Computed values

According to r2SCAN, Ni2AsTe (P-6m2) has a NN Ni–Ni separation of 2.43 angstrom, a Ni–As nearest-neighbor distance of 2.51 angstrom and a Ni–Te nearest-neighbor distance of 2.59 angstrom.
According to r2SCAN, Cu2GaSeS2 (Cc) (remark: metallic, and in good metals electrons carry most of the heat) has a bulk/shear modulus ratio of 2.80, a longitudinal wave velocity of 4.92 km s⁻¹, a S-wave velocity V_S of 2.42 km s⁻¹, a Debye-averaged speed of sound of 2.72 km s⁻¹, a θ_D of 302 K and a κ_ph,min of 0.76 W/(m K).
At the r2SCAN level, FeNiRuGe (F-43m) shows a calculated band gap of 0.00 eV.
According to r²SCAN+rVV10, La2BiTe (R-3m) has a principal EFG component V_zz at the La site of 0.25 ×10²¹ V/m², a lanthanum electric field gradient (EFG) asymmetry parameter of 0.00, a magnitude of the La quadrupole coupling constant of 1.23 MHz, a frequency of the uppermost La NQR line of 0.264 MHz, a principal EFG component V_zz at the Bi site of 3.30 ×10²¹ V/m² and a bismuth electric field gradient (EFG) asymmetry parameter of 0.00.
According to r2SCAN, CaNiSn3 (Cmmm) (remark: metallic, and in good metals electrons carry most of the heat) has a bulk/shear modulus ratio of 1.91, a longitudinal wave velocity of 4.23 km s⁻¹, a S-wave velocity V_S of 2.35 km s⁻¹, a Debye-averaged speed of sound of 2.62 km s⁻¹, a θ_D of 270 K and a κ_ph,min of 0.60 W/(m K).
According to r2SCAN, MgTiZn4 (Pmmm) has a free-carrier plasma frequency of 3.71 eV, a v_F,rms of 5.29 ×10⁵ m/s, a ρλ of 20.0 ×10⁻¹⁶ Ω m², an ω_p,min of 2.96 eV, a highest plasma frequency ω_p in any direction of 4.40 eV and a ρλ along the most favorable axis of 15.1 ×10⁻¹⁶ Ω m².
At the r2SCAN level, Nb3Zn3N (Fd-3m) shows a D(E_F) of 0.58 per eV per atom.
At the r2SCAN level, Y3Ru2Ga3 (Cmcm) shows a width of the hyperbolic frequency range of 0.00 eV and an average interband contribution to Im(ε) in the 800–2500 nm range of 35.
At the r2SCAN level, CaYON (P4/mmm) shows an effective mass of electrons in the (001) plane of 0.21 m_0 and a m_e* along c of 1.7 m_0.
At the HSE06 level, C9H18AgClN6S3 (R3c) shows a calculated lowest direct bandgap of 4.52 eV and a calculated band gap with SOC of 4.48 eV.
According to r²SCAN+rVV10, Ba4AsSBr2 (P2/m) has a Ba–S nearest-neighbor distance of 3.17 angstrom, a Ba–As nearest-neighbor distance of 3.18 angstrom and a Ba–Br nearest-neighbor distance of 3.40 angstrom.
According to r2SCAN, RhSi4 (P3121) has a real relative permittivity (n² − k²) at 633 nm of 23 and an imaginary part of the dielectric function at 633 nm of 22.
At the r2SCAN level, La4PtN2 (Cmcm) shows a resistivity–mean free path product along the worst axis of 26.9 ×10⁻¹⁶ Ω m² and a transport spin polarization of 7 %.
According to r2SCAN, strontium metatantalate (P-31m) has a bulk/shear modulus ratio of 2.23, a longitudinal wave velocity of 4.90 km s⁻¹, a S-wave velocity V_S of 2.59 km s⁻¹, a Debye-averaged speed of sound of 2.90 km s⁻¹, a θ_D of 355 K and a κ_ph,min of 0.95 W/(m K).
According to r2SCAN, V5Zn (Cmmm) has a resistivity–mean free path product along the worst axis of 20.7 ×10⁻¹⁶ Ω m².
At the r2SCAN level, monazite-type plutonium(III) phosphate shows a formation energy per atom of -3.10 eV/atom.
At the r2SCAN level, CoIn4 (Im-3m) shows a cobalt 3d occupation number per atom of 7.9, a centroid of the occupied Co 3d PDOS (E_F = 0) of -2.11 eV, an indium 5s occupation number per atom of 1.1, a centroid of the occupied In 5s PDOS (E_F = 0) of -5.71 eV, an indium 5p occupation number per atom of 2.0 and a centroid of the occupied In 5p PDOS (E_F = 0) of -3.36 eV.
According to r²SCAN+rVV10, NaBa4P3O (I4/mcm) has a magnitude of the Ba quadrupole coupling constant of 48.1 MHz, a frequency of the uppermost Ba NQR line of 27.0 MHz, a principal EFG component V_zz at the O site of -0.42 ×10²¹ V/m², an oxygen electric field gradient (EFG) asymmetry parameter of 0.00, a magnitude of the O quadrupole coupling constant of 0.261 MHz and a frequency of the uppermost O NQR line of 0.078 MHz.
At the r²SCAN+rVV10 level, C13H9AuCl3N (P-1) shows a nitrogen 2p occupation number per atom of 3.5, a DOS-weighted average of E − E_VBM over occupied N 2p states of -5.69 eV, a hydrogen 1s occupation number per atom of 0.7, a DOS-weighted average of E − E_VBM over occupied H 1s states of -5.74 eV, a gold 5d occupation number per atom of 9.0 and a DOS-weighted average of E − E_VBM over occupied Au 5d states of -4.33 eV.
At the r2SCAN level, ScAl (P4/mmm) (remark: metallic, and in good metals electrons carry most of the heat) shows a bulk/shear modulus ratio of 1.63, a longitudinal wave velocity of 6.92 km s⁻¹, a S-wave velocity V_S of 4.02 km s⁻¹, a Debye-averaged speed of sound of 4.46 km s⁻¹, a θ_D of 494 K and a κ_ph,min of 1.2 W/(m K).
According to HSE06, cadmium sulphate (Cmcm) has a calculated band gap of 5.03 eV.
At the r²SCAN + spin-orbit coupling level, Na2MgZnF6 (P21/c) shows a SOC-induced valence-band spin splitting of 0.00 meV, a spin-splitting parameter α of the valence band of 0.00 eV Å, a spin-orbit-induced spin splitting in the conduction band of 0.00 meV and a conduction-band spin-splitting coefficient α of 0.00 eV Å.
According to r²SCAN+rVV10, Sc(OH)I2·5H2O (P-1) has an average Sc Bader charge of 2.21 e, an average O Bader charge of -1.25 e, an average H Bader charge of 0.60 e and an average I Bader charge of -0.67 e.
According to r2SCAN, Pb2Bi2O7 (Cm) has an average volume per atom of 14.6 Å³/atom.